[DFT-r2SCAN] BeGa₂SiN₄ (P3m1, no. 156): theoretical density = 4.77 g/cm3, E_compound − E_competing phases = 240 meV atom⁻¹, cohesive energy E_c = 4.95 eV atom⁻¹
[DFT-r2SCAN] Ho₃Mn₃Fe₈B₄ (holmium manganese iron boride) (P6/mmm, no. 191): theoretical density = 8.29 g/cm3, E_compound − E_competing phases = 23 meV atom⁻¹, density of states at the Fermi energy = 0.52 per eV per atom
[r²SCAN+U] Ni₂IrO₅ (nickel iridium oxide) (P1̄, no. 2): theoretical density = 7.08 g/cm3, E_compound − E_competing phases = 173 meV atom⁻¹, density of states at the Fermi energy = 0.07 per eV per atom
[DFT-r2SCAN] Sr₂Zn₂(SO₄)₃S (P1̄, no. 2), no spin: theoretical density = 3.76 g/cm3, cohesive energy E_c = 4.58 eV atom⁻¹
[DFT-r2SCAN] Y₂CoTi₂N₅ (yttrium cobalt titanium nitride) (Cm, no. 8): theoretical density = 5.88 g/cm3, E_compound − E_competing phases = 89 meV atom⁻¹, cohesive energy E_c = 6.13 eV atom⁻¹, density of states at the Fermi energy = 0.06 per eV per atom
[r²SCAN+rVV10] Mg₂SnPBr₃ (P3̄m1, no. 164): theoretical density = 3.84 g/cm3, E_compound − E_competing phases = 117 meV atom⁻¹, cohesive energy E_c = 3.25 eV atom⁻¹, density of states at the Fermi energy = 0.12 per eV per atom
[r²SCAN+U] Cu₂ZnO₄ (copper zinc oxide) (I4₁/amd, no. 141): theoretical density = 5.59 g/cm3, E_compound − E_competing phases = 75 meV atom⁻¹
[r²SCAN+U] NiSnO3 (R3c): theoretical density = 6.79 g/cm3, E_compound − E_competing phases = 22 meV atom⁻¹
[DFT-r2SCAN] Co₄Ge₅ (cobalt germanide) (C2/m, no. 12): theoretical density = 8.00 g/cm3, E_compound − E_competing phases = 70 meV atom⁻¹, cohesive energy E_c = 4.28 eV atom⁻¹, density of states at the Fermi energy = 0.50 per eV per atom
[DFT-r2SCAN] ordered Zr₂.₅Ti₀.₅N (Pmmm, no. 47): theoretical density = 6.33 g/cm3, E_compound − E_competing phases = 16 meV atom⁻¹, cohesive energy E_c = 6.38 eV atom⁻¹, density of states at the Fermi energy = 0.47 per eV per atom
[r²SCAN+rVV10] 1T-HfSe₂ (P3̄m1, no. 164): theoretical density = 7.38 g/cm3, cohesive energy E_c = 5.58 eV atom⁻¹ [experiment: density 7.46 g/cm³]
[r²SCAN+rVV10] AlO(NO₃) (Cmcm, no. 63): theoretical density = 3.03 g/cm3, E_compound − E_competing phases = 87 meV atom⁻¹, cohesive energy E_c = 4.76 eV atom⁻¹